Computed values

| formula | space group | case | theory | remark | result |
|---|---|---|---|---|---|
| vacancy-ordered double perovskite Cs2TeBr6 | Fm-3m | (111) surface, ending in CsBr3 over Te, from the bulk band edges | HSE06 | - | ionization potential 6.29 eV |
| C₂₂H₁₈CuEr₂N₂O₁₈ | P-1, #2 | - | r2SCAN+rVV10 | - | layer net moment without 4f moments 1.00 μB per formula unit; layer thickness between outermost nuclei 8.17 Å; layer spacing in the crystal 7.17 Å; shortest contact between layers 2.16 Å |
| ZrGa₂ | Cmmm, #65 | (001) slab, terminated by 3 Ga, with Zr₂Ga beneath | r2SCAN | - | work function 4.06 eV |
| Sr₂Zn₂O₂SeS | P3m1, #156 | nitrogen replacing sulfur, in the growth that favours it most | r2SCAN with HSE06 band edges | further charges may be stable | formation energy with Fermi level in mid gap 1.97 eV |
| wurtzite gallium mononitride | - | arsenic–sulfur complex (As_N–S_N) | HSE06 | - | net spin moment (charge +2) 1 μB; net spin moment (charge +1) 0 μB |
| YScPd | Pnma, #62 | (101) slab, YPd-terminated, with Y beneath | r2SCAN | - | surface energy 1.28 J/m² |
| Cu₂ZnSiTeS₃ | Cm, #8 | (010) slab, S-terminated, with Cu beneath | r2SCAN | - | surface energy 0.47 J/m² |
| ordered BaHf₀.₅Ti₀.₅O₃ | P4mm, #99 | hydrogen in an interstitial position | r2SCAN with HSE06 band edges | further charges may be stable | unpaired electrons (charge +1) 0.00; unpaired electrons (charge 0) 1 |
| HfCoGe | Pnma, #62 | (101) slab, Ge-terminated, with 2 Hf beneath | r2SCAN | - | surface energy 1.91 J/m² |
| monticellite (CaMgSiO4) | Pnma | (100) surface, ending in Ca over 2 O, from the bulk band edges | r2SCAN | - | ionization potential 4.18 eV |
| Ni₅GaSe₂ | I4/mmm, #139 | - | r2SCAN+rVV10 | - | exfoliation energy 27.1 meV/Å²; exfoliation energy 43 meV/atom; layer states at Fermi level 0.33 per eV per atom; layer work function 4.96 eV; layer thickness between outermost nuclei 6.48 Å |
| rutile titanium(IV) oxide | - | gold diffusing interstitially, q=+1 | HSE06 | this method missed its lab check | migration barrier (along [0 0 1]) 0.72 eV |
| MoTe₂ (molybdenum(IV) telluride) | P-6m2, #187 | antisite tellurium on the molybdenum sublattice, site 2h at 1/3 2/3 0.32 | r2SCAN+rVV10 with HSE06 band edges | - | transition level above valence band (+1/0) 0.41 eV; transition level below conduction band (+1/0) 0.87 eV; transition level above valence band (0/-1) 0.66 eV; transition level below conduction band (0/-1) 0.62 eV; transition level above valence band (-1/-2) 1.17 eV; transition level below conduction band (-1/-2) 0.10 eV |
| Ni₂Si₀.₂₅Ge₀.₇₅O₄ | Fd-3m, #227 | randomly substituted solid solution | r2SCAN+U | - | mean sizes of spin moments in atomic spheres (Ni) 1.70 μB; mean sizes of spin moments in atomic spheres (O) 0.07 μB |
| Ge₂O₃ | R-3, #148 | (0001) slab, Ge-terminated, with 3 O beneath | r2SCAN+rVV10 | - | surface energy 0.14 J/m² |
| Ru₂P (diruthenium phosphide) | Pnma, #62 | (001) slab, Ru-terminated, with P beneath | r2SCAN | - | outer atoms move out from slab middle (Ru) -0.15 Å |